compound & space group & case & theory & remark & ¹⁷O hyperfine coupling (A$_{xx}$ + A$_{yy}$ + A$_{zz}$)/3 [MHz] & ¹⁷O anisotropic HFCC A$_{aniso}$ (A∥ = A$_{iso}$ + 2A_aniso) [MHz] & eQV_zz/h at the ¹⁷O nucleus [MHz] & atomic spin population (Voronoi partitioning) [electrons] \\
\hline
theta-Al2O3 & C2/m & N on O's site next to N on O's site, charge +1, spin 1/2, on the O site with 3 Al at a mean 1.79 Å and the O site with 3 Al at a mean 1.79 Å, about C2h symmetry, nucleus: O with 3 Al at 1.75 to 1.89 Å, 2.98 Å from the atom with the most spin, mean of 4 alike & DD-PBE0 on HSE06 geometries & this charge is never the stable one & -3.96 & -1.89 & 4.34 & 0.009 \\